Simulation summary

amorphous InGaZnO4 (a-InGaZnO4), O atom (bonded to 1 In, 1 Ga and 1 Zn; 2.98 Å from the defect) at an O vacancy holding one H (charge +1; as H on metal; the missing O was bonded to 1 In, 1 Ga and 1 Zn; nearest metals Zn at 2.0 Å, Ga at 2.0 Å, In at 2.5 Å, Ga at 2.7 Å and Ga at 3.1 Å)
functional: LAK on r²SCAN geometries
remark: such values missed their lab check; a learned potential made the glass
¹⁷O quadrupole coupling C_Q (eQV_zz/h): -3.50 MHz

amorphous InGaZnO_x (In/Ga/Zn molar ratio 1/1/4), O atom (bonded to 1 In and 2 Zn at 1.90 to 2.10 Å), defect-free, quenched sample 1
functional: LAK on r²SCAN geometries
remark: such values missed their lab check; a learned potential made the glass
¹⁷O quadrupole coupling C_Q (eQV_zz/h): 3.28 MHz

amorphous InGaZnO_x (In/Ga/Zn molar ratio 3/1/2), O atom (bonded to 2 In, 1 Ga and 1 Zn at 1.96 to 2.26 Å), defect-free, quenched sample 6
functional: LAK on r²SCAN geometries
remark: such values missed their lab check; a learned potential made the glass
¹⁷O quadrupole coupling C_Q (eQV_zz/h): -2.02 MHz

amorphous In2O3 (a-In2O3), O atom (bonded to 4 In at 2.08 to 2.25 Å), defect-free, quenched sample 4
functional: HSE06 on r²SCAN geometries
remark: such values missed their lab check; a learned potential made the glass
¹⁷O quadrupole coupling C_Q (eQV_zz/h): -2.42 MHz

amorphous InGaZnO_x (In/Ga/Zn molar ratio 1/1/2), O atom (of a hydroxyl; neighbours In at 2.12 Å (which has 5 O), In at 2.17 Å (5 O); H at 0.981 Å; 0.98 Å from the defect) at interstitial H (charge -1; as a hydroxyl; nearest metals In at 2.5 Å, In at 2.6 Å, In at 2.8 Å, Zn at 2.8 Å and Ga at 3.0 Å)
functional: LAK on r²SCAN geometries
remark: such values missed their lab check; a learned potential made the glass; metals trap two of the electrons, and in HSE06 such forms are almost never as stable as charge +1; includes a lasting rearrangement of the glass
¹⁷O quadrupole coupling C_Q (eQV_zz/h): 6.02 MHz
EFG tensor asymmetry: 0.81

amorphous InGaZnO_x (In/Ga/Zn molar ratio 4/1/1), O atom (bonded to 3 In; 3.06 Å from the defect) at an O vacancy holding one H (charge +1; as H on metal; the missing O was bonded to 3 In and 1 Ga; nearest metals In at 2.2 Å, In at 2.2 Å, In at 2.3 Å, Ga at 2.4 Å and In at 3.1 Å)
functional: HSE06 on r²SCAN geometries
remark: such values missed their lab check; a learned potential made the glass
¹⁷O quadrupole coupling C_Q (eQV_zz/h): 6.04 MHz

amorphous InGaZnO_x (In/Ga/Zn molar ratio 1/4/1), O atom (bonded to 3 Ga; 3.67 Å from the defect) at interstitial H (charge -1; as a hydroxyl; nearest metals Ga at 2.4 Å, Ga at 2.4 Å, Ga at 2.4 Å, Ga at 2.5 Å and Ga at 2.8 Å)
functional: DFT (r2SCAN)
remark: such values missed their lab check; a learned potential made the glass; it may ionize in a larger cell; metals trap two of the electrons, and in HSE06 such forms are almost never as stable as charge +1
¹⁷O quadrupole coupling C_Q (eQV_zz/h): 5.43 MHz
EFG tensor asymmetry: 0.40

amorphous In-Ga-Zn oxide (In:Ga:Zn = 3:1:1), O atom (bonded to 1 In and 2 Ga at 1.84 to 2.19 Å), defect-free, quenched sample 2
functional: DFT (r2SCAN)
remark: such values missed their lab check; a learned potential made the glass
¹⁷O quadrupole coupling C_Q (eQV_zz/h): 3.75 MHz
EFG tensor asymmetry: 0.67

amorphous InGaZnO_x (In/Ga/Zn molar ratio 1/3/2), O atom (bonded to 2 Ga and 1 Zn at 1.82 to 1.97 Å) (the lower in coupling of 2 such), defect-free, quenched sample 5
functional: HSE06 on r²SCAN geometries
remark: such values missed their lab check; a learned potential made the glass
¹⁷O quadrupole coupling C_Q (eQV_zz/h): 4.27 MHz

amorphous InGaZnO_x (In/Ga/Zn molar ratio 2/1/1), O atom (bonded to 2 In, 1 Ga and 1 Zn; 2.86 Å from the defect) at interstitial H (charge -1; as H on metal; nearest metals Ga at 1.8 Å, In at 2.1 Å, Zn at 2.6 Å, Zn at 2.7 Å and In at 3.0 Å)
functional: DFT (r2SCAN)
remark: such values missed their lab check; a learned potential made the glass; usually not the lowest form at this charge
¹⁷O quadrupole coupling C_Q (eQV_zz/h): 2.88 MHz
EFG tensor asymmetry: 0.72

amorphous In-Zn oxide (In:Zn = 2:1), O atom (bonded to 4 In; 2.18 Å from the defect) at interstitial H (charge -1; as a hydroxyl; nearest metals Zn at 2.3 Å, Zn at 2.5 Å, In at 2.7 Å, In at 2.9 Å and In at 2.9 Å)
functional: DFT (r2SCAN)
remark: such values missed their lab check; a learned potential made the glass; it may ionize in a larger cell; metals trap two of the electrons, and in HSE06 such forms are almost never as stable as charge +1; includes a lasting rearrangement of the glass
¹⁷O quadrupole coupling C_Q (eQV_zz/h): 2.98 MHz
EFG tensor asymmetry: 0.33

amorphous In-Ga-Zn oxide (In:Ga:Zn = 2:2:1), O atom (bonded to 3 In and 1 Ga at 1.93 to 2.53 Å), defect-free, quenched sample 6
functional: DFT (r2SCAN)
remark: such values missed their lab check; a learned potential made the glass
¹⁷O quadrupole coupling C_Q (eQV_zz/h): 3.46 MHz
EFG tensor asymmetry: 0.71

amorphous In-Zn oxide (In:Zn = 1:1), O atom (bonded to 2 In and 2 Zn; 3.85 Å from the defect) at interstitial H (charge -1; as H on metal; nearest metals Zn at 1.7 Å, In at 1.8 Å, Zn at 2.5 Å, In at 2.8 Å and Zn at 3.3 Å)
functional: DFT (r2SCAN)
remark: such values missed their lab check; a learned potential made the glass; usually not the lowest form at this charge
¹⁷O quadrupole coupling C_Q (eQV_zz/h): -2.54 MHz
EFG tensor asymmetry: 0.21

amorphous ternary oxide containing gallium and zinc in a mole ratio of 2 to 1, O atom (bonded to 3 Ga; 3.52 Å from the defect) at an O vacancy holding one H (charge -1; as H on metal; the missing O was bonded to 2 Ga and 1 Zn; nearest metals Ga at 1.3 Å, Ga at 2.0 Å, Zn at 2.1 Å, Ga at 3.1 Å and Ga at 3.3 Å)
functional: HSE06 on r²SCAN geometries
remark: such values missed their lab check; a learned potential made the glass; metals trap two of the electrons, and in HSE06 such forms are almost never as stable as charge +1
¹⁷O quadrupole coupling C_Q (eQV_zz/h): 5.59 MHz

amorphous InGaZnO_x (In/Ga/Zn molar ratio 1/3/6), O atom (bonded to 1 Ga and 2 Zn; 3.26 Å from the defect) at interstitial H (charge -1; as a hydroxyl; nearest metals Ga at 2.3 Å, Zn at 2.4 Å, Zn at 2.5 Å, Zn at 2.6 Å and Zn at 2.6 Å)
functional: LAK on r²SCAN geometries
remark: such values missed their lab check; a learned potential made the glass; metals trap two of the electrons, and in HSE06 such forms are almost never as stable as charge +1; includes a lasting rearrangement of the glass; the sign means little, as η is near 1
¹⁷O quadrupole coupling C_Q (eQV_zz/h): -3.84 MHz

amorphous InGaZnO_x (In/Ga/Zn molar ratio 4/2/3), O atom (bonded to 2 In and 1 Ga; to 3 In and 1 Ga without the defect; 3.36 Å from the defect) at interstitial H (charge -1; as a hydroxyl; nearest metals Zn at 2.5 Å, In at 2.7 Å, In at 2.7 Å, In at 2.9 Å and Ga at 3.1 Å)
functional: LAK on r²SCAN geometries
remark: such values missed their lab check; a learned potential made the glass; it may ionize in a larger cell; metals trap two of the electrons, and in HSE06 such forms are almost never as stable as charge +1; the sign means little, as η is near 1
¹⁷O quadrupole coupling C_Q (eQV_zz/h): -3.80 MHz

amorphous InGaZnO_x (In/Ga/Zn molar ratio 5/1/3), O atom (bonded to 2 In and 2 Zn at 1.86 to 2.28 Å), defect-free, quenched sample 1
functional: DFT (r2SCAN)
remark: such values missed their lab check; a learned potential made the glass
¹⁷O quadrupole coupling C_Q (eQV_zz/h): 3.41 MHz
EFG tensor asymmetry: 0.45

amorphous InGaZnO_x (In/Ga/Zn molar ratio 10/1/1), O atom (bonded to 4 In at 2.21 to 2.23 Å), defect-free, quenched sample 4
functional: r²SCAN with semicore states
remark: such values missed their lab check; a learned potential made the glass
¹⁷O quadrupole coupling C_Q (eQV_zz/h): 2.57 MHz

amorphous ternary oxide containing indium and zinc in a mole ratio of 1 to 5, O atom (bonded to 4 Zn; 2.99 Å from the defect) at an O vacancy holding one H (charge +1; as H on metal; the missing O was bonded to 4 Zn; nearest metals Zn at 1.9 Å, Zn at 2.0 Å, Zn at 2.0 Å, Zn at 2.8 Å and Zn at 3.1 Å)
functional: HSE06 on r²SCAN geometries
remark: such values missed their lab check; a learned potential made the glass
¹⁷O quadrupole coupling C_Q (eQV_zz/h): 2.45 MHz

amorphous In-Ga-Zn oxide (In:Ga:Zn = 3:2:1), O atom (bonded to 2 In and 1 Ga; 2.84 Å from the defect) at interstitial H (charge -1; as H on metal; nearest metals Ga at 1.6 Å, In at 2.5 Å, In at 2.7 Å, Ga at 3.2 Å and Ga at 3.3 Å)
functional: LAK on r²SCAN geometries
remark: such values missed their lab check; a learned potential made the glass; usually not the lowest form at this charge; includes a lasting rearrangement of the glass
¹⁷O quadrupole coupling C_Q (eQV_zz/h): 3.26 MHz

amorphous ternary oxide containing indium and gallium in a mole ratio of 2 to 1, O atom (bonded to 2 In and 2 Ga; 3.84 Å from the defect) at interstitial H (charge -1; as a hydroxyl; nearest metals Ga at 2.3 Å, In at 2.6 Å, Ga at 2.7 Å, In at 3.0 Å and Ga at 3.5 Å)
functional: LAK on r²SCAN geometries
remark: such values missed their lab check; a learned potential made the glass; it may ionize in a larger cell; metals trap two of the electrons, and in HSE06 such forms are almost never as stable as charge +1; includes a lasting rearrangement of the glass
¹⁷O quadrupole coupling C_Q (eQV_zz/h): 0.94 MHz

amorphous In-Ga-Zn oxide (In:Ga:Zn = 2:3:1), O atom (bonded to 3 In; 3.33 Å from the defect) at an O vacancy holding two H (charge 0; as two H on metals; the missing O was bonded to 2 In, 1 Ga and 1 Zn; nearest metals In at 1.8 Å, Ga at 2.1 Å, Zn at 2.4 Å, In at 2.4 Å and In at 3.4 Å)
functional: LAK on r²SCAN geometries
remark: such values missed their lab check; a learned potential made the glass
¹⁷O quadrupole coupling C_Q (eQV_zz/h): 3.89 MHz

amorphous In-Zn oxide (In:Zn = 1:3), O atom (bonded to 2 In and 2 Zn; to 3 In and 2 Zn without the defect; 2.79 Å from the defect) at an O vacancy holding one H (charge -1; as H on metal; the missing O was bonded to 3 In and 1 Zn; nearest metals In at 1.7 Å, Zn at 2.0 Å, Zn at 2.2 Å, Zn at 2.7 Å and Zn at 3.0 Å)
functional: DFT (r2SCAN)
remark: such values missed their lab check; a learned potential made the glass; it may ionize in a larger cell; metals trap two of the electrons, and in HSE06 such forms are almost never as stable as charge +1
¹⁷O quadrupole coupling C_Q (eQV_zz/h): 2.88 MHz
EFG tensor asymmetry: 0.64